First-principles data

Within r2SCAN, the Al3BiAsSb(11-20) surface (No. 156) (8.6 Å film) is found to have a mean distance to the nearest neighbour of 2.567 Å, a distance between the film's outermost nuclei of 7.470 Å and a shortest distance between two atoms of 2.418 Å.
A sheet of CoO8I2 (R-3) (2 layers) was studied in rev-vdW-DF2, where its mean distance to the nearest neighbour equals 1.828 Å, its height between the outermost atoms equals 13.44 Å and its mean spacing of the layers equals 6.966 Å.
A sheet of SnO (Pmn21) (3 layers) was studied in rev-vdW-DF2, where its mean distance to the nearest neighbour equals 2.148 Å, its height between the outermost atoms equals 14.50 Å and its mean spacing of the layers equals 5.904 Å.
Within PBE+D3(BJ), a 2D form of ZrSnTe4 (No. 10) (2 layers) is found to have a mean distance to the nearest neighbour of 2.896 Å, a height between the outermost atoms of 10.18 Å and a mean spacing of the layers of 6.582 Å.
Within PBE, the YSc4N5(100) surface (No. 12) (4.7 Å film) is found to have a mean distance to the nearest neighbour of 2.031 Å, a distance between the film's outermost nuclei of 3.253 Å and a shortest distance between two atoms of 1.991 Å.
Within PBEsol, the gamma-TiAl(110) surface (No. 123) (9.9 Å film) is found to have a mean distance to the nearest neighbour of 2.763 Å, a distance between the film's outermost nuclei of 7.844 Å and a shortest distance between two atoms of 2.751 Å.
Within PBE, the ordered RuGe0.5Si0.5(001) surface (No. 4) (4.8 Å film) is found to have a mean distance to the nearest neighbour of 2.448 Å, a distance between the film's outermost nuclei of 3.739 Å and a shortest distance between two atoms of 2.380 Å.
Within PBEsol, the (100) surface of CoPtNi (P4/nmm) (5.3 Å film) is found to have a mean distance to the nearest neighbour of 2.422 Å, a distance between the film's outermost nuclei of 4.864 Å and a shortest distance between two atoms of 2.325 Å.